[r2SCAN+rVV10] 4Hb-tantalum disulfide: interlayer sliding barrier = 2.52 meV/Å², interlayer slip barrier (harder-to-shear interface if there are two) = 2.52 meV/Å²
[r2SCAN+D4] GeTaF9 in #148: interlayer sliding barrier = 1.36 meV/Å², interlayer slip barrier (harder-to-shear interface if there are two) = 1.73 meV/Å²
[r2SCAN+rVV10] Ti2CBr2 in #166: interlayer sliding barrier = 1.37 meV/Å², interlayer slip barrier (harder-to-shear interface if there are two) = 1.37 meV/Å²
[r2SCAN+rVV10] AlGaS3 in #36: interlayer sliding barrier = 3.61 meV/Å²